With PBEsol on r²SCAN+rVV10 geometries, we obtain for the Ru/o-Hf0.5Zr0.5O2/Ru stack in short circuit ((111)-oriented Pca2_1 film, (0001)-oriented metal) (6 cation planes thick, ordered alloy, hcp Ru strained to fit the film, abrupt single-domain model, polarization counted from cubic fluorite, with Pt in place of the metal of the electrode's first plane at its top interface, at the bottom electrode) (remark: the same calculation in r2SCAN+rVV10 missed its lab check; includes any change in the interface's bonding) a switching-induced shift of the electron injection barrier (P away from minus toward the electrode) of -0.21 eV.
Calculations on a surface O atom (bonded to Si, and to W of the adsorbate; 0.4 Å below the adsorbate-free surface's top heavy atom) beside the adsorbed product of the step O-WCl3(OH)* + H2O → O-WCl2(OH)2* + HCl (earlier: WCl5 binds at O-H and loses Cl as HCl, then H2O replaces the grafted group's Cl with OH, releasing HCl) on silanol-terminated SiO2 (α-cristobalite, (101) face) with 4.9 single ≡Si–OH sites per nm² (θ = 0.61 nm⁻²) with HSE06 ΔSCF on r²SCAN+rVV10 geometries (remark: its lab check passed, but had no case like this; the product may have lower forms) yield an O 1s binding energy (referenced to the vacuum level of the adsorbate-free surface, calibrated to one measured line) of 537.52 eV and a ΔBE(O 1s) vs. the substrate peak of -0.43 eV.
Calculations on RuCp2 adsorbed on bare 4H-SiC(11-20) (coverage 0.93 per nm², intact) with r²SCAN+rVV10 (remark: this method missed its lab check; partly dissociated, with a bond stretched by over 18%) yield an adsorption energy (negative if bound) of -3.18 eV.
With LAK on r²SCAN geometries, we obtain for an O atom (neighbours Ga at 1.82 Å (which has 4 O), Ga at 1.83 Å (3 O), In at 2.22 Å (6 O); 4.03 Å from the defect) at an O vacancy holding one H (charge 0; as H on metal; the missing O was bonded to 3 In; nearest metals In at 2.0 Å, In at 2.1 Å, Ga at 2.4 Å, In at 2.6 Å and Ga at 3.1 Å) in amorphous In-Ga-Zn oxide (In:Ga:Zn = 2:3:1) (remark: a learned potential made the glass; it may ionize in a larger cell; this form is never the stable one in HSE06) a local s spin magnetization inside the PAW sphere of 0.005 electrons and a n_p↑ − n_p↓ within the atomic PAW sphere of 0.065 electrons.